Simulation summary

Neutral Cu_Zn (site 3 of 3) in MgLa2Cu3Zn4 (P-4m2) (30-atom supercell, referenced to the pure elements) was studied in hybrid DFT (HSE06) (remark: doubtful: it includes the strain energy of another functional's geometry), where its formation enthalpy equals 0.13 eV. Within DFT (PBEsol), a neutral C vacancy (next to 3 Ti and 3 V) in WTi2VC4 (R-3m) (32-atom cell, from the pure elements) is found to have a formation enthalpy of 0.44 eV. Within DFT (r2SCAN), neutral C_i in GeSi7C2 (R3m) (30-atom supercell, referenced to the pure elements) is found to have a formation enthalpy of 2.43 eV. Within rVV10, neutral V_Se (site 6 of 10) in Nb4WSe10 (Cm) (45-atom supercell, referenced to the pure elements) (remark: doubtful: it relaxed to a cell whose proportions differ from the given one's by over 8%) is found to have a formation enthalpy of 2.25 eV. A neutral Te vacancy (next to 3 Mg and 1 Zn) in MgBeZn2Te4 (P3m1) (32-atom cell, from the pure elements) was studied in hybrid DFT (HSE06) (remark: doubtful: it includes the strain energy of another functional's geometry), where its formation enthalpy equals 3.21 eV. Neutral V_Mg (site 2 of 2) in Mg2CdHgTe4 (I-4) (32-atom supercell, referenced to the pure elements) was studied in r2SCAN+rVV10 (remark: doubtful: it includes the strain energy of another functional's geometry), where its formation enthalpy equals 3.93 eV. A neutral O vacancy (4-fold site) in LaAuO3 (P21/m) (30-atom cell, from the pure elements) was studied in BLYP (remark: doubtful: it includes the strain energy of another functional's geometry), where its formation enthalpy equals 2.12 eV. Neutral V_Sn (site 2 of 5) in Sn5Ge9Si2 (Cm) (48-atom supercell, referenced to the pure elements) was studied in hybrid DFT (HSE06) (remark: doubtful: it includes the strain energy of another functional's geometry), where its formation enthalpy equals 0.45 eV. Within hybrid DFT (HSE06), a neutral Pt-on-Si antisite (3-fold site) in YPtSi2 (P21/m) (32-atom cell, from the pure elements) (remark: doubtful: it includes the strain energy of another functional's geometry) is found to have a formation enthalpy of -1.07 eV. Within BLYP, a neutral Pd-on-Zn antisite in WPd6Zn (P4/mmm) (32-atom cell, from the pure elements) (remark: doubtful: it includes the strain energy of another functional's geometry) is found to have a formation enthalpy of 1.39 eV. Within optB88-vdW, neutral V_Bi in Bi2Sb2SeTe5 (C2/m) (30-atom supercell, referenced to the pure elements) (remark: doubtful: it includes the strain energy of another functional's geometry) is found to have a formation enthalpy of 2.56 eV. Neutral Bi_Mg in Mg3Rh3Bi (R-3m) (28-atom supercell, referenced to the pure elements) was studied in hybrid DFT (HSE06) (remark: doubtful: it includes the strain energy of another functional's geometry), where its formation enthalpy equals 1.85 eV.